First-principles data

compound & symmetry & theory & result \\
\hline
K2Tl3InBr6 & C2/m & r2SCAN+rVV10 & minimum potassium–bromine bond distance d$_{min}$ 3.24 Å; minimum indium–bromine bond distance d$_{min}$ 3.28 Å; minimum thallium–bromine bond distance d$_{min}$ 3.29 Å \\
Ga$_6$RuMg$_2$ & P$\bar{3}$m1, no. 164 & r2SCAN meta-GGA & imaginary part of the interband dielectric function at 0.5 eV 68; imaginary part of the interband dielectric function at 0.75 eV 60; imaginary part of the interband dielectric function at 1 eV 51; imaginary part of the interband dielectric function at 1.25 eV 43; imaginary part of the interband dielectric function at 1.5 eV 35; imaginary part of the interband dielectric function at 2 eV 23 \\
NiCo$_2$Fe & P4/mmm, no. 123 & r2SCAN meta-GGA & wavelength of the reflectance dip 440 nm; reflectance at the dip 56 % \\
Fe$_2$La$_2$I & P6$_3$/mmc, no. 194 & r2SCAN+rVV10 & principal component of the electric field gradient at the iodine site 9.85 ×10²¹ V/m²; asymmetry parameter of the electric field gradient at I 0.10; I quadrupolar coupling constant C$_Q$ (absolute value) 164 MHz; maximum iodine nuclear quadrupole resonance (NQR) frequency 49.1 MHz \\
SnPdV$_6$ & Pm$\bar{3}$, no. 200 & r2SCAN meta-GGA & magnetization M 0.00 Bohr magnetons per atom \\
Ba3NiRuIrO9 & P-3m1 & r2SCAN+U & principal component of the electric field gradient at the ruthenium site -0.93 ×10²¹ V/m²; asymmetry parameter of the electric field gradient at Ru 0.00; Ru quadrupolar coupling constant C$_Q$ (absolute value) 10.4 MHz; maximum ruthenium nuclear quadrupole resonance (NQR) frequency 3.12 MHz \\
Ca2AuSi & R3m & r2SCAN+rVV10 & principal component of the electric field gradient at the silicon site 1.01 ×10²¹ V/m²; asymmetry parameter of the electric field gradient at Si 0.00 \\
Pt$_4$Mn & I4/m, no. 87 & r2SCAN meta-GGA & bulk modulus 227 GPa \\
Mn$_2$MgO$_4$ & Cm, no. 8 & r2SCAN+U shifted to the HSE06 gap & n at 589 nm along the indicatrix axis 24° from the crystallographic c axis 2.21; principal refractive index at 589 nm (59° from a) 2.40; index of refraction for b-polarized light (589 nm) 2.42 \\
Ti4NbBi4 & I4/m & r2SCAN meta-GGA & elastic modulus c$_{16}$ -8.5 GPa \\
PtScCa & P4/nmm, no. 129 & r2SCAN meta-GGA & Sc quadrupolar coupling constant C$_Q$ (absolute value) 5.85 MHz; maximum scandium nuclear quadrupole resonance (NQR) frequency 1.25 MHz \\
Rh$_5$Ti$_3$ & Pbam, no. 55 & r2SCAN meta-GGA & per-atom electron population of the occupied Ti(3d) states 2.7; occupied Ti 3d band center relative to the Fermi level -2.77 eV; per-atom electron population of the occupied Rh(4d) states 8.3; occupied Rh 4d band center relative to the Fermi level -3.03 eV \\